{"formula": "Zn2VN3", "sg": "Cmc2_1", "xc": "G0W0 from r2SCAN (with r2SCAN's spin-orbit coupling added)", "calculated spin-orbit-corrected G0W0 minimum direct gap [eV]": 2.58, "calculated offset of the smallest direct gap above the band gap in G0W0 with SOC [eV]": 0.22}
{"formula": "chalcopyrite LiAlTe2", "xc": "G0W0 from r2SCAN (with r2SCAN's spin-orbit coupling added)", "calculated spin-orbit-corrected G0W0 minimum direct gap [eV]": 3.57, "calculated offset of the smallest direct gap above the band gap in G0W0 with SOC [eV]": 0.00}
{"formula": "CaMgO2", "sg": "P-4m2", "xc": "G0W0 from r2SCAN", "calculated spin-orbit-corrected G0W0 minimum direct gap [eV]": 5.84, "calculated offset of the smallest direct gap above the band gap in G0W0 with SOC [eV]": 0.55}
{"formula": "ZrOTe", "sg": "P4/nmm", "xc": "G0W0 from r2SCAN (with r2SCAN's spin-orbit coupling added)", "calculated spin-orbit-corrected G0W0 minimum direct gap [eV]": 1.59, "calculated offset of the smallest direct gap above the band gap in G0W0 with SOC [eV]": 0.24}